With r2SCAN meta-GGA, we obtain for a neutral vacant germanium site in orthorhombic TaFeGe (space group Pnma) (Ge-rich growth conditions) (remark: ends as Fe on Ge's site, 4.3 Å from a vacancy of Fe) a defect formation energy of 2.26 eV. Calculations on gold-197 Mössbauer spectra of tetragonal SrAu₂Sn₂ (space group I4/mmm) with r2SCAN meta-GGA yield a quadrupole splitting ΔE_Q of Au of -1.28 mm/s, a main component V_zz of the EFG tensor at Au of -12.0 ×10²¹ V/m² and an Au quadrupolar asymmetry parameter η_Q of 0.00. Calculations on trigonal BaSrPt₂As₂ (space group P3̄m1) with r2SCAN+rVV10 yield a visible light transmittance of a 10 nm film of 50 %. Calculations on a copper self-interstitial in tetragonal CaCu₂O₄ (space group I4₁/a) with r2SCAN with HSE06 band edges yield a triple donor level (3+/2+) above E_v of 0.06 eV. With r2SCAN meta-GGA, we obtain for orthorhombic La₂Ir (space group Pnma) a main component V_zz of the EFG tensor at Ir of 42.2 ×10²¹ V/m², an Ir quadrupolar asymmetry parameter η_Q of 0.56, a modulus of the iridium nuclear quadrupole coupling e²Qq/h of 833 MHz and a highest-frequency Ir NQR line of 438 MHz. Calculations on monoclinic La₃Ir₂Cu₄ (space group C2/m) with r2SCAN meta-GGA yield a main component V_zz of the EFG tensor at Ir of 22.5 ×10²¹ V/m², an Ir quadrupolar asymmetry parameter η_Q of 0.46, a modulus of the iridium nuclear quadrupole coupling e²Qq/h of 444 MHz and a highest-frequency Ir NQR line of 230 MHz. Calculations on Rb8Br3Cl4 (space group C2/m) with HSE06 hybrid DFT yield a calculated direct gap E_g^dir of 0.84 eV. Calculations on trigonal SrMnPtO₆ (space group P312) with r2SCAN shifted to the HSE06 gap yield an optical constant n at 589 nm of 1.10. With r2SCAN + spin-orbit coupling, we obtain for orthorhombic YMnSi (space group Pnma) an Y orbital moment for magnetization along the c axis of -0.003 Bohr magnetons, a Mn orbital moment for magnetization along the c axis of 0.007 Bohr magnetons, an orbital moment μ_L of Y for spins parallel to the a axis of 0.001 Bohr magnetons and an orbital moment μ_L of Mn for spins parallel to the a axis of 0.014 Bohr magnetons. Calculations on triclinic C₁₄H₁₅N₃ (space group P1̄) with r2SCAN+rVV10 shifted to the HSE06 gap yield a direct optical absorption coefficient α at λ = 589 nm of 11 per μm. With r2SCAN meta-GGA, we obtain for iridium-193 Mössbauer spectra of tetragonal TbIr₄B₄ (space group P4₂/n) a quadrupole splitting ΔE_Q of Ir of 2.00 mm/s, a main component V_zz of the EFG tensor at Ir of 11.7 ×10²¹ V/m² and an Ir quadrupolar asymmetry parameter η_Q of 0.85. Calculations on hexagonal Mo₄Mn₃ (space group P6/mmm) with r2SCAN + spin-orbit coupling yield a magnetocrystalline anisotropy coefficient of 0.20 MJ/m³ and an anisotropy energy E_ani of 0.042 meV per magnetic atom. With r2SCAN meta-GGA, we obtain for tetragonal TaPdPtCu (space group I4̄m2) a main component V_zz of the EFG tensor at Pt of -9.65 ×10²¹ V/m² and a Pt quadrupolar asymmetry parameter η_Q of 0.00. Calculations on hexagonal CePt₂In (space group P6₃/mmc) with r2SCAN meta-GGA yield a main component V_zz of the EFG tensor at Pt of -3.48 ×10²¹ V/m² and a Pt quadrupolar asymmetry parameter η_Q of 0.02. Calculations on rhombohedral rubidium metaborate (space group R3̄c) (for T = 300 K) with r2SCAN meta-GGA yield a median mean free path of heat carriers of 8.4 nm, a median speed of heat-carrying phonons of 1.7 km/s and a thermal-conductivity-weighted median phonon lifetime of 3.3 ps. With r2SCAN with HSE06 band edges, we obtain for a tungsten substitutional on tantalum in 1:2 ordered perovskite barium magnesium tantalate (defect formation energy minimized over growth conditions) (remark: further charges may be stable) a formation energy (charge +1, Fermi level at VBM) of -3.24 eV, a formation energy (charge 0, Fermi level at VBM) of 0.66 eV, a formation energy (charge -1, Fermi level at VBM) of 4.92 eV and a formation energy (charge -2, Fermi level at VBM) of 9.49 eV.